DFT results

hydroxylated ZrO₂(1̄11) in the monoclinic phase, with 4.5 bridging OH/nm², bis(ethylcyclopentadienyl)ruthenium adsorbed on a full inhibitor layer of trimethoxy(propyl)silane (bound by Si(nPr)(OMe)3 + H* → SiC5H13O2* + CH4O; 2.3 per nm²), less one molecule per cell,, 1.33 nm² cell by r²SCAN+rVV10 -> closest H···Zr contact, H of the molecule to Zr of the surface 2.96 Å, Δz of the precursor's Ru from the undisturbed layer's top heavy atom, positive above it -1.6 Å, net molecular charge in the adsorbed state (Bader partitioning) 0.01 e